Computed values

r²SCAN predicts that a near-interface O vacancy in interface model 3 of SiO₂ on Si(001) (0.1 Å into the amorphous SiO2 from interface 1, total charge 0, reaction: Si-Si + NH3 → Si-NH2 + H-Si) (remark: one path at one site in one model; the bonds that change differ from those named; not checked against measurements) has an energy of the reaction-path starting point relative to the neutral site and NH₃ at infinite separation of 0.32 eV, a transition-state energy relative to the isolated neutral site and gas-phase NH₃ of 1.97 eV and a final-state energy, EFS, with the bare neutral site and NH₃ in the gas phase as the energy zero of -0.05 eV. RPBE predicts that an O vacancy near the interface of SiO₂ on the ±c polar faces of 4H-SiC (3.1 Å into the amorphous SiO2 from interface 1, the Si face, (0001), of 4H-SiC against SiO2, total charge 0, reaction: Si-Si + NH3 → Si-NH2 + H-Si) (remark: one path at one site in one model; the bonds that change differ from those named; an end point may not be fully relaxed; the reactants have a lower arrangement; not checked against measurements) has an energy of the reaction-path starting point relative to the neutral site and NH₃ at infinite separation of 1.49 eV.